First-principles data

Task: estimate the PBEsol result for a (10-10) slab of SrAs (space group P-62m) (d_slab = 21.4 Å) (remark: doubtful).
Answer: density of states within about 0.2 eV of the Fermi level 0.183 states/eV per atom

Q: What does PBE give for a (110) slab of Ti2Nb5 (space group C2/m) (d_slab = 13.5 Å)?
A: The density of states within about 0.2 eV of the Fermi level is 1.542 states/eV per atom.

Task: estimate the r²SCAN result for a film with its surfaces parallel to the (100) planes of PdAg3 (thickness of about 10 Å, with substitution of the outermost Pd by Mg).
Answer: density of states within about 0.2 eV of the Fermi level 0.350 states/eV per atom

Q: What does r²SCAN+rVV10 give for a (110) slab of Li2AgSn (space group F-43m) (d_slab = 4.7 Å)?
A: The density of states within about 0.2 eV of the Fermi level is 0.389 states/eV per atom.